Calculated properties

| Formula | Space group | Method | Remark | ΔH_f [eV per atom] |
|---|---|---|---|---|
| Sr2Zn2OSe2F2 | I4/mmm | SevenNet-l3i5 (machine-learned potential) | - | -2.13 |
| BiCs2O6Ta | #225 | LAK | doubtful: it includes the strain energy of another functional's geometry | -1.90 |
| Ba6Se8Zr | #225 | vdW-DF3-opt1 | - | -1.95 |
| AuO4Sr2 | #139 | GGA-PBEsol | - | -1.72 |
| LiRbTe | #216 | PET-OMAD-S (machine-learned potential) | - | -0.78 |
| AlIrY | #189 | PET-OMAD-S (machine-learned potential) | - | -0.90 |
| C2InTi4Zn | #187 | SOGGA | - | -0.66 |
| C6NbTi5 | #164 | GGA-PBEsol | - | -0.89 |